peroxide-type STH defect (q = +2) in a-Ga2O3, on atoms within a few Å of an O site at the top of the valence band, originally bonded to Ga at 1.78 Å, Ga at 1.78 Å by HSE06 hybrid DFT (remark: a learned potential made the glass; not checked against measurements, and a related check on crystals missed; one site in one model) -> transition level (0/+2) below Ec 2.67 eV, transition level (0/+2) above Ev 1.01 eV
NiCp2 adsorbed on bare Cu(111), associative (non-dissociative) adsorption at 1.14 nm⁻² by r²SCAN+rVV10 -> shortest bond length between an C atom of the adsorbate and an Cu atom of the surface 2.60 Å, largest change in Ni-C bond length on adsorption -0.019 Å
Si cluster model Si(SiH3)F2-H undergoing Si-H oxidation by aqueous HO2⁻, with 3 extra water molecules treated explicitly, 1 mol L⁻¹ etchant, oxidation via a multistep mechanism by ωB97M-V/SMD//B3LYP-D4 (remark: this method missed its lab check; no saddle was found, so a constrained structure stands in for it) -> relative electronic energy of TS1 (Si–O bond forming, separated reactants = 0) -26.0 kJ/mol
gaseous V(NEtMe)4 by PBE0-D3(BJ) -> molecular dipole 0.12 D, HOMO eigenvalue -5.67 eV, computed ΔE_HOMO-LUMO 4.99 eV, E_ZPE 1158.8 kJ/mol, entropy at 298 K and standard pressure 706 J/(mol K), harmonic vibrational frequency of the most intense IR band 1020 cm⁻¹
bare W(110), reaction Mo(MeCp)(CO)2(NO) → O* + C8H7MoNO2* (Mo(MeCp)(CO)2(NO) = dicarbonyl(methylcyclopentadienyl)(nitrosyl)molybdenum) at a full inhibitor layer of acetylacetone (enol) (bound by Hacac → C5H7O2* + ½ H2; 2.7 per nm²), 1.48 nm² cell, gas at 10 Pa by transition-state theory on rev-vdW-DF2//r²SCAN+rVV10 (remark: not checked against measurements; from a constrained structure, not a true saddle; the top may be a constrained point on the way into the layer; with estimated vibrations) -> Arrhenius activation energy referenced to the adsorbed state at 250 °C 0.89 eV, log10[k(250 °C)/s⁻¹] for the adsorbed precursor state reacting 0.7, log10 of the reactive uptake coefficient at 250 °C -13.5
isolated neutral H–He atom pair, most stable electronic state found, E = 0 for the dissociated atoms by scalar-relativistic Hartree-Fock (remark: not checked against measurements) -> pair potential V(r) at r = 0.25 Å 39.13 eV, pair potential V(r) at r = 0.3 Å 26.81 eV, pair potential V(r) at r = 0.35 Å 19.29 eV, pair potential V(r) at r = 0.4 Å 14.53 eV, pair potential V(r) at r = 0.45 Å 11.41 eV, pair potential V(r) at r = 0.5 Å 9.276 eV
splitting of chemisorbed SiH3CH3 into adsorbed SiH2CH3 and a hydrogen adatom on Si-terminated Mo3Si(110) by optB88-vdW//rev-vdW-DF2 (remark: the same calculation in rev-vdW-DF2 missed its lab check) -> barrier height from the adsorbed reactant to the transition state 0.38 eV, apparent activation energy relative to the gas-phase reactant -0.92 eV
bare Rh(111), O atom (bonded to C and Al, and to Rh of the surface) of intact adsorbed AlMe2(OiPr), coverage 1.01 per nm² by PBEsol ΔSCF on r²SCAN+rVV10 geometries (remark: not checked against measurements; partly dissociated, with a bond stretched by over 18%; at best metastable, as a reacted form is lower) -> core-level O 1s binding-energy shift (relative to O bonded to C and Al in gaseous AlMe2(OiPr), after adding the adsorbate-free surface's work function) -0.51 eV
the gas-phase reaction ZnH(NHtBu) → ZnH + NHtBu by a collision-limit estimate on ωB97M-V//PBE0-D3(BJ) (remark: not checked against measurements) -> log10 of an upper bound on the high-pressure rate constant in s⁻¹ at 200 °C -18.2, log10 of an upper bound on the high-pressure rate constant in s⁻¹ at 300 °C -11.9, log10 of an upper bound on the high-pressure rate constant in s⁻¹ at 400 °C -7.5
gas-phase reaction Si(CH3)3(N(C(CH3)(NCH3))(CH3)) → CH3NC(CH3)NCH2 + SiH(CH3)3 by transition-state theory on ωB97M-V//PBE0-D3(BJ) with Lindemann falloff (remark: this method missed its lab check on main-group rates) -> log10 k (s⁻¹) at 300 °C in 100 Pa N2 -15.2
methylated amorphous SiO2 (a model of SiOCH), with 2.8 Si-CH3 and 1.4 OH per nm², carrying the product of O-H* + Mo(NtBu)2(NMe2)2 → O-Mo(NtBu)2(NMe2)* + HNMe2, reaction Mo(NtBu)2(NMe2)* + H2 → MoH(NtBu)(NHtBu)(NMe2)*, lateral cell area: 1.45 nm² by rev-vdW-DF2//r²SCAN+rVV10 (remark: not checked against measurements; one patch of a glass that a learned potential made; the reference surface relaxed to a lower form; the slab may have a lower form) -> transition-state energy relative to the adsorbed state 1.51 eV, ETS relative to the separated reactants 1.45 eV, reaction energy from the separated reactants to the adsorbed products -0.01 eV
α-Al2O3 (space group R-3c), Ir substitutional on Al (Ir_Al), total spin moment of 0 μB in the 0 charge state and 1 μB in the -1 charge state by DD-r²SCAN (remark: such values missed their lab check) -> vertical emission energy for radiative electron capture at charge state 0 0.92 eV, vertical photoionization energy for electron emission from charge state -1 4.78 eV, Eem for hole capture at q = -1 (vertical, if radiative) 5.37 eV, optical ionization energy (vertical) for hole detrapping from charge 0 9.23 eV
gas-phase reaction ReCl5⁻ → ReCl4 + Cl⁻ by ωB97M-V//ωB97X-D3(BJ) (remark: not checked against measurements) -> fragmentation energy at 0 K 3.02 eV
reaction Ta(N(CH3)2)4(NH)* → Ta(N(CH3)2)4N* + H* on N-terminated ε-TaN(10-11) by harmonic transition-state theory on r²SCAN+rVV10//rev-vdW-DF2 (remark: the same calculation in rev-vdW-DF2 missed its lab check on barriers) -> log10 of the forward rate coefficient in s⁻¹ at 200 °C 6.3, log10 of the forward rate coefficient in s⁻¹ at 300 °C 7.4, log10 of the forward rate coefficient in s⁻¹ at 400 °C 8.2, log10 of the reverse rate constant in s⁻¹ at 300 °C, per site at unit coverages -1.9
bare Ir(111) slab, surface Ir atom (bonded to 9 Ir, and to O of the adsorbate; 0.1 Å above the adsorbate-free surface's top heavy atom) beside intact adsorbed EtCOOH, at a coverage of 0.98/nm² by RPBE ΔSCF on r²SCAN+rVV10 geometries (remark: its lab check passed, but had no case like this) -> Ir 4f7/2 BE (vs. EF, one-point calibration to experiment) 60.70 eV, Ir 4f7/2 chemical shift referenced to the substrate's own Ir 4f7/2 line -0.11 eV
an adatom of Sn on free-standing monolayer SnSe (puckered) by dielectric-dependent range-separated hybrid r²SCAN (remark: such values missed their lab check) -> acceptor level (−1/0) above Ev 1.60 eV, acceptor level (−1/0) below Ec 0.59 eV, charge-state transition energy E(0/-1) on the absolute vacuum scale -3.48 eV